First-principles data

bare Ru(0001), surface Ru atom (bonded to 9 Ru, and to C and S of the adsorbate; 0.2 Å above the adsorbate-free surface's top heavy atom) beside reacted thiophene (rearranged), coverage 0.99 per nm² by PBEsol ΔSCF on r²SCAN+rVV10 geometries (remark: its lab check passed, but had no case like this; other products may be lower) => Ru 3d5/2 binding energy (referenced to the Fermi level, calibrated to one measured line) 279.93 eV, Ru 3d5/2 relative binding energy (substrate line set to zero) -0.06 eV
clean RuAl(110), surface Ru atom (bonded to 6 Al and 4 Ru, and to Cl of the adsorbate; 0.1 Å above the adsorbate-free surface's top heavy atom) beside intact adsorbed PCl3, θ = 1.00 nm⁻² by RPBE ΔSCF on r²SCAN+rVV10 geometries (remark: its lab check passed, but had no case like this; its calibration, in a metal, may not carry over; at best metastable, as a reacted form is lower) => Ru 3d5/2 binding energy (referenced to the Fermi level, calibrated to one measured line) 278.80 eV